DFT results

4H-SiC, substitutional gallium impurity at the silicon site paired with a substitutional boron impurity at the silicon site, 4H polytype, charge -1, spin 1/2, on the hexagonal site of Si and the hexagonal site of Si, about C1 symmetry, nucleus: C with 3 Si at 1.85 to 1.87 Å and 1 Ga at 1.98 Å, 3.29 Å from the atom with the most spin
functional: HSE06
principal ¹³C hyperfine coupling constant of smallest magnitude: -0.57 MHz
intermediate-magnitude principal value of the ¹³C hyperfine tensor: -0.67 MHz
principal ¹³C hyperfine coupling constant of largest magnitude: 20.6 MHz
core-polarization contribution to the ¹³C isotropic hyperfine coupling constant: -7.89 MHz

diamond (C), substitutional nitrogen atom paired with a substitutional aluminum atom, charge +1, spin 1/2, about Cs symmetry, nucleus: C with 4 C at 1.49 to 1.56 Å, 1.49 Å from the atom with the most spin, mean of 2 alike
functional: HSE06
remark: probably depends on the cell's size
principal ¹³C hyperfine coupling constant of smallest magnitude: -2.39 MHz
intermediate-magnitude principal value of the ¹³C hyperfine tensor: -8.27 MHz
principal ¹³C hyperfine coupling constant of largest magnitude: -8.80 MHz
core-polarization contribution to the ¹³C isotropic hyperfine coupling constant: -1.23 MHz

monoclinic HfO2, substitutional magnesium impurity at the hafnium site paired with a substitutional carbon impurity at the oxygen site, charge 0, spin 1, on the O site with 3 Hf at a mean 2.08 Å, about C1 symmetry, nucleus: C with 1 O at 1.33 Å, 3 Hf at 2.34 to 2.74 Å and 1 Mg at 2.36 Å, part of the defect and with the most spin
functional: HSE06
remark: the ground state is unsure
principal ¹³C hyperfine coupling constant of smallest magnitude: -11.4 MHz
intermediate-magnitude principal value of the ¹³C hyperfine tensor: 77.5 MHz
principal ¹³C hyperfine coupling constant of largest magnitude: 89.9 MHz
core-polarization contribution to the ¹³C isotropic hyperfine coupling constant: -69.0 MHz